First-principles data

At the DFT-HSE06 level, the (100) face of tetragonal Pt₂Au intermetallic [#139] (slab thickness = 4.2 Å) (remark: doubtful) shows a work function of 5.1 eV.

According to PET-OMAD-S (machine-learned potential), a neutral V_Al center (site 3 of 3) in tetragonal Zr₂NiAl₈ intermetallic [#123] (relative to the pure elements, supercell of 44 atoms) has a defect formation energy of 1.3 eV.

At the MACE-MPA-0+D3(BJ) (machine-learned potential) level, a C_Se center (site 3 of 3) in wurtz-stannite MgCu₂SiSe₄ (on 1 of 16 sublattice sites) shows a substitution energy of 2.8 eV.

At the DFT (LDA) level, tetragonal yttrium iridium platinum silicide Y₂Ir₃PtSi₄ [#115] shows a density of states within about 0.4 eV of the Fermi level of 0.473 states/eV per atom.

According to DFT-HSE06, the (100) surface of CsCaBr3 [Cmcm] (4.3 Å film) has a mean distance to the nearest neighbour of 2.936 Å, a distance between the film's outermost nuclei of 3.734 Å and a shortest distance between two atoms of 2.704 Å.

According to DFT-PBEsol, tetragonal Br4 Cl1 Cs2 Hf1 I1 [#107] has an energy of formation of -1.8 eV/atom.

According to rVV10, a 2D sheet of monoclinic titanium(II) bromide [#12] (thickness 1 layer) has an electron affinity of 4.3 eV.

At the DFT-r2SCAN level, a P_Cu center in 2H-YCuO₂ (on 1 of 8 sublattice sites) shows a net spin moment of the cell of 2 μB and a largest spin moment on one atom of 0.486 μB.

According to DFT-PBEsol, rhombohedral calcium palladium silicide Ca₂Pd₆Si [#166] has a bulk modulus of 123 GPa.

At the DFT-r2SCAN level, monoclinic C2 F4 Lu3 Sc1 [#8] shows an elastic Debye temperature of 415.0 K.

According to DFT-r2SCAN, orthorhombic Cs2 Pd1 Se1 Te1 [#26] has a volume of 36 Å³/atom.

According to DFT-HSE06, the (110) face of tetragonal Mg₄ZrZn₅ intermetallic [#123] (slab thickness = 4.5 Å) (remark: doubtful: it includes the strain energy of another functional's geometry) has a surface energy of 0.9 J/m2.